Simulation summary

Calculations on the (010) surface of LiRh2O4 (P21/c) with r2SCAN yield a surface energy γ of 1.19 J m⁻².
Calculations on PaCu$_{2}$RbS$_{4}$ (C2/m, #12) with an optimally tuned hybrid (PBE-based, with a spin-orbit correction) yield an excess of the minimum direct energy gap over E$_{g}$ as predicted by the optimally tuned hybrid of 0.24 eV.
With r2SCAN+rVV10, we obtain for Ga$_{3}$ZnLiAs$_{4}$ (P-43m, #215) a net spin moment of 0.00 μB/atom.
With r2SCAN+rVV10, we obtain for InScP$_{2}$ (P3m1, #156) a net spin moment of 0.00 μB/atom.
Calculations on PtNiCo$_{2}$ (P4/mmm, #123) with r2SCAN yield a crystal density of 12.75 g/cm3, an energy relative to competing phases of 105 meV atom⁻¹, an E$_{coh}$ of 4.93 eV/atom and a density of states at the Fermi energy of 0.74 per eV per atom.
With r2SCAN+rVV10, we obtain for PbBe$_{2}$Hf$_{2}$Te$_{2}$ (Cmmm, #65) a net spin moment of 0.00 μB/atom.
With r2SCAN, we obtain for the (110) surface of Os2TaIn (Fm-3m) a surface energy γ of 2.37 J m⁻².
Calculations on CaCu2O4 (I-42d) with r2SCAN yield a net spin moment of 0.00 μB/atom.